r2SCAN+rVV10 run on hydrogen-terminated germanium (111) with one Ge-H bond per top-layer atom, etch step (*Ge)GeF3 + H2O(g) → *GeH + GeF3(OH)(g) (H2O breaking the last Ge-Ge back bond), 1.25 nm² cell finished: Ge-O distance at the transition state (a bond that the reaction forms) = 1.87 Å, Ge-H distance at the transition state (a bond that the reaction forms) = 1.81 Å, oxygen–hydrogen separation in the transition state for the bond that breaks = 1.30 Å, scissile Ge–Ge bond length in the transition-state geometry = 2.86 Å, lower bound on the wavenumber of the unstable (imaginary) mode at the TS = 1216 cm^-1